According to RPBE, H diffusion along the coincidence interface of Ir(111) with N-terminated WC-type TaN(0001) (matched at 16:13 surface cells, rotated by 13.9°, TaN strained by 2.7% and 2.7%) (remark: the same calculation in r2SCAN missed its lab check; an idealized interface) has an interstitial H Em ∥ [1̄01] of 0.77 eV and an interstitial H Em ∥ [12̄1] of 0.77 eV.
According to r2SCAN with HSE06 band edges, iridium substituting for magnesium in Al₂MgO₄ spinel (No. 227) (remark: such peaks were too low in GaN) has a free-to-bound emission peak (radiative electron capture, initial q = +1) of 2.83 eV.
At the transition-state theory with Eckart tunneling on r2SCAN-D4//ωB97X-D3(BJ) level, the gas-phase protolysis Pt(CH3)2(cod) + CH3CH(CH3)OH → Pt(CH3CH(CH3)O)(CH3)(cod) + CH4 (cod: 1,5-cyclooctadiene) (remark: the same calculation in ωB97M-V missed its lab check on rates) shows a log₁₀ of the rate coefficient in cm³ molecule⁻¹ s⁻¹ at 100 °C in the high-pressure limit of -30.4, a log₁₀ of the rate coefficient in cm³ molecule⁻¹ s⁻¹ at 200 °C in the high-pressure limit of -27.6, a log₁₀ of the rate coefficient in cm³ molecule⁻¹ s⁻¹ at 300 °C in the high-pressure limit of -25.7 and a log₁₀ of the rate coefficient in cm³ molecule⁻¹ s⁻¹ at 400 °C in the high-pressure limit of -24.3.
According to HSE06 hybrid DFT, titanium substituting for zinc in ordered ZnSe₀.₂₅S₀.₇₅ (No. 215) (an ordered alloy) (remark: this method missed its lab check) has a most positive stable charge of 2 e and a q_min (lowest stable charge state) of 0.00 e.
According to dielectric-dependent range-separated hybrid r2SCAN, F on As's site in free-standing monolayer arsenene (buckled honeycomb) (remark: the same atoms are lower as another defect; such values missed their lab check) has an ε(0/-1) − Ev of 2.15 eV, an Ec − ε(0/-1) of 0.93 eV and an ε(0/-1) − E_vac of -4.14 eV.
At the r2SCAN meta-GGA level, an O atom (bonded to 2 In and 1 Ga; 3.58 Å from the defect) at interstitial H (charge -1; as a hydroxyl; nearest metals Ga at 2.4 Å, Ga at 2.6 Å, In at 2.6 Å, Ga at 2.7 Å and In at 3.0 Å) in amorphous In-Ga-O with In:Ga = 1:2 (remark: not checked against measurements; a learned potential made the glass; metals trap two of the electrons, and in HSE06 such forms are almost never as stable as charge +1; without the cell's charged background, about 0.2 eV higher per unit of positive charge; with the core hole its sign may differ) shows an initial-state contribution to the O 1s binding energy shift from the average over O atoms in the defect-free film of -0.29 eV and an initial-state O 1s core-level binding energy shift relative to the same atom in the defect-free structure of -0.24 eV.
According to PBEsol on rescaled RPBE geometries, one helium atom captured by a single vacancy in Co (No. 225) (ferromagnetic) (remark: not checked against measurements) has a common logarithm of the vacancy content per matrix atom that puts half of the He in He–vacancy complexes at 100 °C of -33.5, a common logarithm of the vacancy content per matrix atom that puts half of the He in He–vacancy complexes at 400 °C of -18.5 and a common logarithm of the vacancy content per matrix atom that puts half of the He in He–vacancy complexes at 800 °C of -11.6.
At the transition-state theory on HSE06-D3(BJ)//r2SCAN+rVV10 level, the ligand transfer O* + POCl3 → O-POCl2* + Cl*, which hands Cl to a top In atom (originally bonded to 5 O) on (111)-oriented bixbyite In₂O₃ with a clean surface (1.78 nm² cell) (remark: not checked against measurements; the ligand ends on another atom) shows a lg k from the beginning of the path, k in s⁻¹, at 150 °C of 8.6, a lg k from the beginning of the path, k in s⁻¹, at 250 °C of 9.3 and a lg k from the beginning of the path, k in s⁻¹, at 350 °C of 9.8.
At the HSE06 on r2SCAN geometries level, an O atom (bonded to 3 In and 1 Zn; 3.20 Å from the defect) at an O vacancy holding one H (charge +1; as H on metal; the missing O was bonded to 1 In, 1 Ga and 2 Zn; nearest metals In at 2.0 Å, Zn at 2.1 Å, Zn at 2.3 Å, Ga at 2.5 Å and In at 3.6 Å) in amorphous indium gallium zinc oxide with an atomic ratio of In:Ga:Zn = 3:2:1 (remark: such values missed their lab check; a learned potential made the glass; includes a lasting rearrangement of the glass; the sign means little, as η is near 1) shows a C_Q(¹⁷O) of 2.54 MHz.
According to r2SCAN+rVV10//rev-vdW-DF2, the reaction AlH3(N(CH3)3)* → AlH2(N(CH3)3)* + H* on Al-terminated Al3Ta(110) precovered with 7.2 CH3 per nm² (1.4 nm² cell) (remark: the same calculation in rev-vdW-DF2 missed its lab check on clean surfaces' barriers; the layer has a lower arrangement that the search missed; any barrier to entering the layer is left out; only an estimate, as no saddle converged) has a transition-state energy referenced to the vapour-phase reactant of -1.36 eV.
At the r2SCAN+rVV10 on rev-vdW-DF2 geometries level, an ordered monolayer of the carboxylic acid C5H10O2 (R-COOH → RCOO* + ½ H2, R = butyl) on bare (110)-oriented NiAl surface (3.46 molecules per nm², 2 per cell) (remark: this kind of calculation missed its lab check; such changes were mostly too negative) shows a work function change upon coating of -1.67 eV.
According to DD-RSH-CAM, a boron interstitial in m-ZrO₂ (remark: a lower state may be missing; this method missed its lab check) has an ε(+1/-3) − Ev of 5.48 eV and an Ec − ε(+1/-3) of 0.85 eV.
At the optB86b-vdW on r2SCAN geometries level, cobalt diffusion via vacancies in AlSc (No. 221) (on Sc's site, paired with a vacancy of Sc) shows a magnetic moment of Co in the lowest-energy state of 0 Bohr magnetons.
At the HSE06 ΔSCF on r2SCAN geometries level, a Ga atom (neighbours O at 1.80, 1.84, 1.87 and 1.88 Å; nearest metal Ga at 2.93 Å; 2.28 Å from the defect) at interstitial H (charge +1; as a hydroxyl; nearest metals Ga at 2.3 Å, Ga at 2.4 Å, Ga at 2.6 Å, Ga at 3.3 Å and Ga at 3.3 Å) in amorphous Ga-Zn oxide (Ga:Zn = 2:1) (remark: not checked against measurements; a learned potential made the glass; without the cell's charged background, about 0.2 eV higher per unit of positive charge) shows a Ga 2p core-level binding energy shift relative to the Ga average in the defect-free film of 0.09 eV.
According to r2SCAN with a full core hole, an O atom (neighbours In at 2.08 Å (which has 5 O), In at 2.10 Å (4 O), In at 2.17 Å (6 O); 2.85 Å from the defect) at an O vacancy (charge 0; the missing O was bonded to 1 In, 1 Ga and 2 Zn; nearest metals Ga at 1.7 Å, Zn at 1.7 Å, In at 2.6 Å, Zn at 2.8 Å and Ga at 3.7 Å) in a-InGaZnO₄ cooled at a rate of 3 × 10¹² K/s (remark: such values missed their lab check; a learned potential made the glass) has an E_onset(with defect) − E_onset(without defect) for the same atom's O K-edge absorption of -1.20 eV and an O K-edge XANES centroid shift (same atom, with defect minus without) of 0.05 eV.
According to optB88-vdW//rev-vdW-DF2, the reaction Si(CH3)2(OC(CH3)(CHC(CH3)(O)))* → acac* + Si(CH3)2* on Pt(111) (acac: acetylacetonate) (remark: not checked against measurements) has a ΔrE for separately adsorbed species of 0.66 eV.